Calculated properties

Q: What does ωB97M-V/SMD//B3LYP-D4 with no outer waters give for the aqueous [Fe(C4H14N3)(OH)(H2O)3]³⁺ ion (octahedral, sextet, ligand bound by 2 amine N, protonated at amine N; ligand, in any protonation state: diethylenetriamine)?
A: The energy of the highest occupied molecular orbital is -10.364 eV, the LUMO level (possibly a diffuse orbital) is -1.580 eV, the implicit solvation energy is -1693.5 kJ/mol and the electric dipole moment with respect to the center of mass is 7.27 D.

Q: What does ωB97M-V/SMD//B3LYP-D4 with no outer waters give for aqueous [Fe(C2H8N2)(OH)(H2O)3]⁺ (distorted octahedral, quintet, ligand bound by 2 amine N; ligand, in any protonation state: ethylenediamine)?
A: The energy of the highest occupied molecular orbital is -8.021 eV, the LUMO level (possibly a diffuse orbital) is 0.541 eV, the implicit solvation energy is -318.0 kJ/mol and the electric dipole moment with respect to the center of mass is 7.51 D.

Task: estimate the ωB97M-V/SMD//B3LYP-D4 with no outer waters result for [Cr(C5H7O2)(OH)(H2O)3]⁺ in aqueous solution (octahedral, quartet, ligand bound by 2 carbonyl O; ligand, in any protonation state: acetylacetonate).
Answer: energy of the highest occupied molecular orbital -9.100 eV, LUMO level (possibly a diffuse orbital) 0.149 eV, implicit solvation energy -291.0 kJ/mol and electric dipole moment with respect to the center of mass 6.84 D

Task: estimate the ωB97M-V/SMD//B3LYP-D4 with no outer waters result for [Sc(SO4)(OH)(H2O)5]⁰(aq) (pentagonal bipyramidal, singlet, ligand bound by 1 sulfuryl O; ligand, in any protonation state: sulfate).
Answer: energy of the highest occupied molecular orbital -9.977 eV, LUMO level (possibly a diffuse orbital) 0.471 eV, implicit solvation energy -346.5 kJ/mol and dipole moment 28.78 D

Task: estimate the ωB97M-V/SMD//B3LYP-D4 with no outer waters result for aqueous [Cu(C2H2N3)(C2H3N3)(H2O)3]⁺ (square pyramidal, doublet, ligand bound by 2 ring N, protonated at ring N; ligand, in any protonation state: 1,2,4-triazole).
Answer: energy of the highest occupied molecular orbital -9.639 eV, LUMO level (possibly a diffuse orbital) -0.642 eV, implicit solvation energy -350.3 kJ/mol and electric dipole moment with respect to the center of mass 16.66 D

Q: What does ωB97M-V/SMD//B3LYP-D4 with no outer waters give for [Zr(C6H4NO2)(OH)3(H2O)]⁰(aq) (distorted octahedral, singlet, ligand bound by 1 carboxyl O and 1 ring N; ligand, in any protonation state: picolinate)?
A: The energy of the highest occupied molecular orbital is -10.053 eV, the LUMO level (possibly a diffuse orbital) is 0.071 eV, the implicit solvation energy is -155.4 kJ/mol and the dipole moment is 13.59 D.

Q: What does ωB97M-V/SMD//B3LYP-D4 with no outer waters give for the aqueous [WO(C2HO4)(C2O4)2(H2O)]⁻ ion (pentagonal bipyramidal, singlet, ligand bound by 5 carboxyl O, protonated at carboxyl O; ligand, in any protonation state: oxalate)?
A: The energy of the highest occupied molecular orbital is -10.422 eV, the LUMO level (possibly a diffuse orbital) is -0.679 eV, the implicit solvation energy is -260.5 kJ/mol and the electric dipole moment with respect to the center of mass is 11.03 D.

Q: What does ωB97M-V/SMD//B3LYP-D4 with no outer waters give for aqueous [Fe(NO3)(OH)(H2O)4] (octahedral, quintet, ligand bound by 1 O; ligand, in any protonation state: nitrate)?
A: The energy of the highest occupied molecular orbital is -8.285 eV, the LUMO level (possibly a diffuse orbital) is 0.559 eV, the implicit solvation energy is -185.1 kJ/mol and the dipole moment is 13.80 D.

Task: estimate the ωB97M-V/SMD//B3LYP-D4 with no outer waters result for the aqueous [Ta(H3SiO4)2(OH)4]⁻ ion (octahedral, singlet, ligand bound by 2 O, protonated at O ×6; ligand, in any protonation state: silicate).
Answer: energy of the highest occupied molecular orbital -10.620 eV, LUMO level (possibly a diffuse orbital) 0.576 eV, implicit solvation energy -319.9 kJ/mol and electric dipole moment with respect to the center of mass 8.33 D

Q: What does ωB97M-V/SMD//B3LYP-D4 with no outer waters give for the aqueous [Cr(C3H4N2)2(H2O)4]³⁺ ion (octahedral, quartet, ligand bound by 2 ring N, protonated at ring N ×2; ligand, in any protonation state: pyrazole)?
A: The energy of the highest occupied molecular orbital is -10.171 eV, the LUMO level (possibly a diffuse orbital) is -0.341 eV, the implicit solvation energy is -1700.6 kJ/mol and the electric dipole moment with respect to the center of mass is 15.58 D.

Q: What does ωB97M-V/SMD//B3LYP-D4 with no outer waters give for the aqueous [WO2(C4H4O5)(OH)]⁻ ion (distorted octahedral, singlet, ligand bound by 1 alcohol O and 2 carboxyl O, protonated at carboxyl O; ligand, in any protonation state: L-malate)?
A: The energy of the highest occupied molecular orbital is -9.929 eV, the LUMO level (possibly a diffuse orbital) is 0.874 eV, the implicit solvation energy is -302.2 kJ/mol and the electric dipole moment with respect to the center of mass is 9.26 D.

Task: estimate the ωB97M-V/SMD//B3LYP-D4 with no outer waters result for [Cu(HO2)(H2O2)(O2)(H2O)]⁰(aq) (square planar, triplet, ligand bound by 2 O and 1 OH, protonated at O ×2 and coordinated O; ligand, in any protonation state: peroxide) (remark: a ligand is largely a radical, so the oxidation state is only formal).
Answer: energy of the highest occupied molecular orbital -8.700 eV, LUMO level (possibly a diffuse orbital) -0.696 eV, implicit solvation energy -116.5 kJ/mol and dipole moment 10.75 D